Computed values

Task: estimate the r2SCAN+U result for K2CoPt2O6 (C2/m).
Answer: per-atom electron population of the occupied O(2p) states 5.0 and occupied O 2p band centre relative to the VBM -3.51 eV

Task: estimate the DFT (r2SCAN) result for the 193Ir nuclear gamma resonance (NGR) spectrum of Ir12 Si7 Y2 (P-3, no. 147).
Answer: mean IS (vs. metallic Ir) -0.36 mm/s

Task: estimate the DFT (r2SCAN) result for In2 O8 Pa1 Ta1 (Cmmm, no. 65).
Answer: effective mass of holes in the a direction 0.49 m0, effective hole mass along the crystallographic c axis 2.4 m0 and b-axis hole effective mass 7.5 m0

Q: What does r2SCAN+rVV10 give for FrKTe4 (P4/mmm)?
A: The real part ε_1 of the complex permittivity for 633 nm light is -8.6 and the ε″(633 nm) is 0.82.